Relaxed structures from a DFT study of cyclo[CH2CH2CHCHCHCHCHCH] adsorbed on Al/Cu-terminated η2-CuAl(001) (axes b < c < a)

They can include metastable forms and reference structures, such as a clean host or a free molecule. Learned potentials proposed many of the starting structures, and made any amorphous part.

A slab (Al60C8Cu55H10), relaxed in rev-vdW-DF2 with the first 80 atoms held:
133
Lattice="11.861 0 0 -5.7262 10.3872 0 0 0 30" pbc="T T F"
Al 3.222 1.439 6
Cu 5.719 1.651 6.026
Al -0.295 3.516 6
Cu 2.202 3.728 6.026
Al 8.048 5.594 6
Cu -1.315 5.806 6.026
Al 4.531 7.671 6
Cu 7.028 7.883 6.026
Al 1.013 9.749 6
Cu 3.511 9.961 6.026
Al 8.217 1.863 6.053
Al 4.699 3.94 6.053
Al 1.182 6.018 6.053
Al -2.335 8.095 6.053
Al 6.008 10.173 6.053
Cu 1.074 1.818 7.314
Cu 9.417 3.895 7.314
Cu 5.9 5.973 7.314
Cu 2.382 8.05 7.314
Cu -1.135 10.128 7.314
Cu 10.333 1.429 7.399
Cu 6.815 3.507 7.399
Cu 3.298 5.584 7.399
Cu -0.219 7.662 7.399
Cu -3.737 9.739 7.399
Al 5.745 1.694 8.638
Al 2.228 3.772 8.638
Al -1.29 5.849 8.638
Al 7.054 7.926 8.638
Al 3.536 10.004 8.638
Al 2.954 0.985 8.86
Al -0.563 3.063 8.86
Al 7.78 5.14 8.86
Al 4.263 7.217 8.86
Al 0.745 9.295 8.86
Al 0.163 0.276 9.083
Al 8.507 2.353 9.083
Al 4.989 4.431 9.083
Al 1.472 6.508 9.083
Al -2.046 8.586 9.083
Cu 7.436 0.541 10.321
Cu 3.919 2.618 10.321
Cu 0.401 4.696 10.321
Cu -3.116 6.773 10.321
Cu 5.227 8.851 10.321
Cu 4.834 0.152 10.406
Cu 1.317 2.229 10.406
Cu -2.201 4.307 10.406
Cu 6.143 6.384 10.406
Cu 2.625 8.462 10.406
Al 9.552 0.107 11.668
Cu 0.189 0.319 11.694
Al 2.686 0.531 11.72
Al 6.035 2.185 11.668
Cu 8.532 2.397 11.694
Al -0.832 2.608 11.72
Al 2.517 4.262 11.668
Cu 5.015 4.474 11.694
Al 7.512 4.686 11.72
Al -1 6.34 11.668
Cu 1.497 6.551 11.694
Al 3.995 6.763 11.72
Al -4.518 8.417 11.668
Cu -2.02 8.629 11.694
Al 0.477 8.841 11.72
Cu 7.404 0.486 12.982
Cu 3.886 2.564 12.982
Cu 0.369 4.641 12.982
Cu -3.148 6.718 12.982
Cu 5.195 8.796 12.982
Cu 4.802 0.097 13.067
Cu 1.284 2.175 13.067
Cu -2.233 4.252 13.067
Cu 6.111 6.33 13.067
Cu 2.593 8.407 13.067
Al 0.214 0.362 14.305
Al 8.557 2.44 14.305
Al 5.04 4.517 14.305
Al 1.523 6.595 14.305
Al -1.995 8.672 14.305
Al 5.785 1.767 14.535
Al 7.099 7.994 14.528
Al 3.575 10.068 14.532
Al 2.273 3.811 14.564
Al -1.296 5.875 14.604
Al 3.011 1.015 14.745
Al -0.547 3.075 14.692
Al 0.782 9.345 14.727
Al 7.772 5.208 14.753
Al 4.287 7.265 14.752
Cu -0.272 7.534 16
Cu 10.239 1.288 16.066
Cu 6.745 3.375 16.072
Cu 0.64 5.105 16.063
Cu 3.188 5.468 16.075
Cu -3.822 9.605 16.06
Cu 7.699 0.988 16.187
Cu 4.165 3.091 16.206
Cu -2.818 7.203 16.202
Cu 5.479 9.287 16.18
Al 0.62 1.063 17.043
Al 8.965 3.129 17.117
Al 5.421 5.158 17.102
Al -1.619 9.319 17.079
Cu 3.035 1.185 17.239
Cu -0.479 3.242 17.156
Cu 0.823 9.441 17.217
Al 5.511 1.322 17.307
Cu 7.921 5.315 17.261
Cu 4.327 7.356 17.258
Al 6.836 7.541 17.302
Al 3.257 9.538 17.268
Al 1.757 7.06 17.415
Al 2.029 3.554 17.518
Al -1.352 5.578 17.638
H -0.971 7.441 19.135
C -0.623 6.412 19.356
C 0.89 6.516 19.436
C 1.791 4.071 19.613
H 0.633 2.218 19.657
C 1.84 5.506 19.663
H 2.852 5.899 19.836
H 1.264 7.495 19.789
C 0.606 3.261 19.994
H 2.732 3.618 19.966
H -2.35 5.734 20.497
C -1.301 6.027 20.69
C -0.441 3.618 20.764
H -1.227 2.869 20.911
H -1.348 6.916 21.345
C -0.597 4.917 21.486
H 0.398 5.283 21.789
H -1.166 4.746 22.414

A slab (Al60C8Cu55H10), relaxed in rev-vdW-DF2 with the first 80 atoms held:
133
Lattice="11.861 0 0 -5.7262 10.3872 0 0 0 30" pbc="T T F"
Al 3.222 1.439 6
Cu 5.719 1.651 6.026
Al -0.295 3.516 6
Cu 2.202 3.728 6.026
Al 8.048 5.594 6
Cu -1.315 5.806 6.026
Al 4.531 7.671 6
Cu 7.028 7.883 6.026
Al 1.013 9.749 6
Cu 3.511 9.961 6.026
Al 8.217 1.863 6.053
Al 4.699 3.94 6.053
Al 1.182 6.018 6.053
Al -2.335 8.095 6.053
Al 6.008 10.173 6.053
Cu 1.074 1.818 7.314
Cu 9.417 3.895 7.314
Cu 5.9 5.973 7.314
Cu 2.382 8.05 7.314
Cu -1.135 10.128 7.314
Cu 10.333 1.429 7.399
Cu 6.815 3.507 7.399
Cu 3.298 5.584 7.399
Cu -0.219 7.662 7.399
Cu -3.737 9.739 7.399
Al 5.745 1.694 8.638
Al 2.228 3.772 8.638
Al -1.29 5.849 8.638
Al 7.054 7.926 8.638
Al 3.536 10.004 8.638
Al 2.954 0.985 8.86
Al -0.563 3.063 8.86
Al 7.78 5.14 8.86
Al 4.263 7.217 8.86
Al 0.745 9.295 8.86
Al 0.163 0.276 9.083
Al 8.507 2.353 9.083
Al 4.989 4.431 9.083
Al 1.472 6.508 9.083
Al -2.046 8.586 9.083
Cu 7.436 0.541 10.321
Cu 3.919 2.618 10.321
Cu 0.401 4.696 10.321
Cu -3.116 6.773 10.321
Cu 5.227 8.851 10.321
Cu 4.834 0.152 10.406
Cu 1.317 2.229 10.406
Cu -2.201 4.307 10.406
Cu 6.143 6.384 10.406
Cu 2.625 8.462 10.406
Al 9.552 0.107 11.668
Cu 0.189 0.319 11.694
Al 2.686 0.531 11.72
Al 6.035 2.185 11.668
Cu 8.532 2.397 11.694
Al -0.832 2.608 11.72
Al 2.517 4.262 11.668
Cu 5.015 4.474 11.694
Al 7.512 4.686 11.72
Al -1 6.34 11.668
Cu 1.497 6.551 11.694
Al 3.995 6.763 11.72
Al -4.518 8.417 11.668
Cu -2.02 8.629 11.694
Al 0.477 8.841 11.72
Cu 7.404 0.486 12.982
Cu 3.886 2.564 12.982
Cu 0.369 4.641 12.982
Cu -3.148 6.718 12.982
Cu 5.195 8.796 12.982
Cu 4.802 0.097 13.067
Cu 1.284 2.175 13.067
Cu -2.233 4.252 13.067
Cu 6.111 6.33 13.067
Cu 2.593 8.407 13.067
Al 0.214 0.362 14.305
Al 8.557 2.44 14.305
Al 5.04 4.517 14.305
Al 1.523 6.595 14.305
Al -1.995 8.672 14.305
Al 5.782 1.76 14.525
Al 2.271 3.842 14.525
Al -1.25 5.919 14.525
Al 3.568 10.076 14.539
Al 7.093 7.969 14.578
Al 2.972 1.03 14.741
Al -0.532 3.102 14.73
Al 7.835 5.164 14.721
Al 0.758 9.359 14.743
Al 4.284 7.278 14.791
Cu 6.741 3.362 16.047
Cu -0.301 7.535 16.047
Cu 10.287 1.282 16.058
Cu 3.213 5.447 16.072
Cu 5.483 9.254 16.139
Cu -3.851 9.627 16.093
Cu 7.72 0.981 16.185
Cu 4.183 3.066 16.175
Cu 0.661 5.144 16.163
Cu -2.865 7.239 16.185
Al 5.476 5.234 17.005
Al 8.941 3.076 17.087
Al 1.916 7.283 17.055
Al -1.614 9.313 17.097
Cu 3.039 1.142 17.227
Cu -0.478 3.228 17.207
Cu 7.888 5.311 17.195
Cu 0.867 9.467 17.243
Al 5.525 1.313 17.301
Al 1.958 3.325 17.251
Al -1.516 5.483 17.301
Cu 4.353 7.38 17.337
Al 0.479 0.857 17.455
Al 3.399 9.73 17.458
Al 6.938 7.694 17.593
H -3.579 9.97 19.448
C 0.203 0.543 19.596
H 10.13 1.326 19.623
C 5.173 7.342 19.645
C 6.627 7.632 19.625
C 4.003 9.687 19.625
C 10.658 0.364 19.659
C 4.11 8.223 19.692
H 0.434 1.603 19.782
H 4.885 6.294 19.787
H 7.144 6.676 19.818
H 3.138 7.754 19.874
H 2.998 10.025 19.912
C -4.413 10.056 20.173
C -4.762 8.66 20.665
H 1.738 0.233 21.023
H -3.85 8.261 21.141
H 6.345 8.735 21.471

A slab (Al60C8Cu55H10), relaxed in rev-vdW-DF2 with the first 80 atoms held:
133
Lattice="11.861 0 0 -5.7262 10.3872 0 0 0 30" pbc="T T F"
Al 3.222 1.439 6
Cu 5.719 1.651 6.026
Al -0.295 3.516 6
Cu 2.202 3.728 6.026
Al 8.048 5.594 6
Cu -1.315 5.806 6.026
Al 4.531 7.671 6
Cu 7.028 7.883 6.026
Al 1.013 9.749 6
Cu 3.511 9.961 6.026
Al 8.217 1.863 6.053
Al 4.699 3.94 6.053
Al 1.182 6.018 6.053
Al -2.335 8.095 6.053
Al 6.008 10.173 6.053
Cu 1.074 1.818 7.314
Cu 9.417 3.895 7.314
Cu 5.9 5.973 7.314
Cu 2.382 8.05 7.314
Cu -1.135 10.128 7.314
Cu 10.333 1.429 7.399
Cu 6.815 3.507 7.399
Cu 3.298 5.584 7.399
Cu -0.219 7.662 7.399
Cu -3.737 9.739 7.399
Al 5.745 1.694 8.638
Al 2.228 3.772 8.638
Al -1.29 5.849 8.638
Al 7.054 7.926 8.638
Al 3.536 10.004 8.638
Al 2.954 0.985 8.86
Al -0.563 3.063 8.86
Al 7.78 5.14 8.86
Al 4.263 7.217 8.86
Al 0.745 9.295 8.86
Al 0.163 0.276 9.083
Al 8.507 2.353 9.083
Al 4.989 4.431 9.083
Al 1.472 6.508 9.083
Al -2.046 8.586 9.083
Cu 7.436 0.541 10.321
Cu 3.919 2.618 10.321
Cu 0.401 4.696 10.321
Cu -3.116 6.773 10.321
Cu 5.227 8.851 10.321
Cu 4.834 0.152 10.406
Cu 1.317 2.229 10.406
Cu -2.201 4.307 10.406
Cu 6.143 6.384 10.406
Cu 2.625 8.462 10.406
Al 9.552 0.107 11.668
Cu 0.189 0.319 11.694
Al 2.686 0.531 11.72
Al 6.035 2.185 11.668
Cu 8.532 2.397 11.694
Al -0.832 2.608 11.72
Al 2.517 4.262 11.668
Cu 5.015 4.474 11.694
Al 7.512 4.686 11.72
Al -1 6.34 11.668
Cu 1.497 6.551 11.694
Al 3.995 6.763 11.72
Al -4.518 8.417 11.668
Cu -2.02 8.629 11.694
Al 0.477 8.841 11.72
Cu 7.404 0.486 12.982
Cu 3.886 2.564 12.982
Cu 0.369 4.641 12.982
Cu -3.148 6.718 12.982
Cu 5.195 8.796 12.982
Cu 4.802 0.097 13.067
Cu 1.284 2.175 13.067
Cu -2.233 4.252 13.067
Cu 6.111 6.33 13.067
Cu 2.593 8.407 13.067
Al 0.214 0.362 14.305
Al 8.557 2.44 14.305
Al 5.04 4.517 14.305
Al 1.523 6.595 14.305
Al -1.995 8.672 14.305
Al 5.788 1.754 14.55
Al -1.252 5.917 14.528
Al 7.095 7.999 14.521
Al 3.572 10.069 14.53
Al 2.254 3.823 14.577
Al 2.986 1.018 14.737
Al -0.564 3.118 14.726
Al 7.796 5.185 14.723
Al 0.793 9.338 14.746
Al 4.297 7.257 14.754
Cu 10.249 1.289 16.051
Cu 4.164 3.043 16.148
Cu 6.702 3.406 16.059
Cu 3.267 5.426 16.092
Cu -0.293 7.532 16.052
Cu -3.822 9.595 16.062
Cu 7.676 1.006 16.199
Cu 0.689 5.134 16.17
Cu -2.848 7.221 16.164
Cu 5.488 9.291 16.178
Al 0.621 1.06 17.062
Al 8.935 3.088 17.067
Al 1.903 7.235 17.082
Al -1.598 9.335 17.089
Cu 3.051 1.135 17.233
Cu -0.461 3.233 17.201
Cu 7.893 5.295 17.193
Al 6.783 7.457 17.238
Cu 0.834 9.481 17.248
Al -1.492 5.478 17.306
Cu 4.357 7.349 17.256
Al 3.308 9.622 17.305
Al 5.535 1.425 17.468
Al 2.086 3.509 17.544
Al 5.336 4.97 17.56
H 7.042 2.881 19.444
H 2.977 5.763 19.383
C 5.965 3.034 19.589
C 2.284 3.708 19.595
C 5.521 4.409 19.589
C 5.244 1.857 19.746
H 6.412 5.045 19.736
H 1.211 3.818 19.825
H 5.872 0.974 19.924
C 2.66 2.328 19.923
C 3.824 1.586 19.955
H 1.784 1.695 20.109
C 3.003 4.949 20.135
H 3.654 0.533 20.205
C 4.441 4.794 20.612
H 2.416 5.327 20.991
H 4.737 5.764 21.043
H 4.467 4.07 21.446

A slab (Al60C8Cu55H10), relaxed in rev-vdW-DF2 with the first 80 atoms held:
133
Lattice="11.861 0 0 -5.7262 10.3872 0 0 0 30" pbc="T T F"
Al 3.222 1.439 6
Cu 5.719 1.651 6.026
Al -0.295 3.516 6
Cu 2.202 3.728 6.026
Al 8.048 5.594 6
Cu -1.315 5.806 6.026
Al 4.531 7.671 6
Cu 7.028 7.883 6.026
Al 1.013 9.749 6
Cu 3.511 9.961 6.026
Al 8.217 1.863 6.053
Al 4.699 3.94 6.053
Al 1.182 6.018 6.053
Al -2.335 8.095 6.053
Al 6.008 10.173 6.053
Cu 1.074 1.818 7.314
Cu 9.417 3.895 7.314
Cu 5.9 5.973 7.314
Cu 2.382 8.05 7.314
Cu -1.135 10.128 7.314
Cu 10.333 1.429 7.399
Cu 6.815 3.507 7.399
Cu 3.298 5.584 7.399
Cu -0.219 7.662 7.399
Cu -3.737 9.739 7.399
Al 5.745 1.694 8.638
Al 2.228 3.772 8.638
Al -1.29 5.849 8.638
Al 7.054 7.926 8.638
Al 3.536 10.004 8.638
Al 2.954 0.985 8.86
Al -0.563 3.063 8.86
Al 7.78 5.14 8.86
Al 4.263 7.217 8.86
Al 0.745 9.295 8.86
Al 0.163 0.276 9.083
Al 8.507 2.353 9.083
Al 4.989 4.431 9.083
Al 1.472 6.508 9.083
Al -2.046 8.586 9.083
Cu 7.436 0.541 10.321
Cu 3.919 2.618 10.321
Cu 0.401 4.696 10.321
Cu -3.116 6.773 10.321
Cu 5.227 8.851 10.321
Cu 4.834 0.152 10.406
Cu 1.317 2.229 10.406
Cu -2.201 4.307 10.406
Cu 6.143 6.384 10.406
Cu 2.625 8.462 10.406
Al 9.552 0.107 11.668
Cu 0.189 0.319 11.694
Al 2.686 0.531 11.72
Al 6.035 2.185 11.668
Cu 8.532 2.397 11.694
Al -0.832 2.608 11.72
Al 2.517 4.262 11.668
Cu 5.015 4.474 11.694
Al 7.512 4.686 11.72
Al -1 6.34 11.668
Cu 1.497 6.551 11.694
Al 3.995 6.763 11.72
Al -4.518 8.417 11.668
Cu -2.02 8.629 11.694
Al 0.477 8.841 11.72
Cu 7.404 0.486 12.982
Cu 3.886 2.564 12.982
Cu 0.369 4.641 12.982
Cu -3.148 6.718 12.982
Cu 5.195 8.796 12.982
Cu 4.802 0.097 13.067
Cu 1.284 2.175 13.067
Cu -2.233 4.252 13.067
Cu 6.111 6.33 13.067
Cu 2.593 8.407 13.067
Al 0.214 0.362 14.305
Al 8.557 2.44 14.305
Al 5.04 4.517 14.305
Al 1.523 6.595 14.305
Al -1.995 8.672 14.305
Al 5.788 1.762 14.524
Al -1.272 5.925 14.536
Al 7.093 7.999 14.531
Al 3.575 10.07 14.537
Al 2.266 3.792 14.577
Al 3.017 1.011 14.742
Al 7.782 5.205 14.738
Al 4.289 7.275 14.731
Al -0.547 3.115 14.801
Al 0.778 9.34 14.753
Cu 3.211 5.473 16.004
Cu 10.257 1.284 16.079
Cu 6.737 3.369 16.052
Cu 0.628 5.075 16.069
Cu -0.267 7.506 16.071
Cu -3.813 9.609 16.066
Cu 7.7 0.968 16.182
Cu 4.17 3.078 16.177
Cu -2.835 7.226 16.187
Cu 5.491 9.297 16.19
Al 0.65 1.083 17.038
Al 8.981 3.156 16.992
Al 5.423 5.156 17.083
Al -1.611 9.316 17.099
Cu 3.058 1.187 17.243
Cu 7.907 5.316 17.23
Cu 4.347 7.355 17.222
Al 5.524 1.313 17.301
Al 6.833 7.542 17.306
Cu 0.842 9.411 17.261
Al 3.269 9.539 17.279
Cu -0.441 3.217 17.402
Al 1.81 7.017 17.404
Al -1.413 5.6 17.458
Al 2.101 3.603 17.584
C 2.358 4.576 19.378
H 3.452 4.737 19.355
C 1.74 5.955 19.409
H 9.742 3.832 19.578
C -0.808 5.486 19.58
C 0.395 6.256 19.642
C -1.042 4.031 19.653
H 1.547 1.826 19.839
H -0.932 1.978 19.846
H 2.411 6.757 19.761
H 0.204 7.316 19.85
C -0.309 2.881 19.855
H -1.671 6.035 19.982
C 1.046 2.609 20.443
C 2.017 3.765 20.648
H 2.947 3.333 21.054
H 0.852 2.122 21.418
H 1.625 4.44 21.43
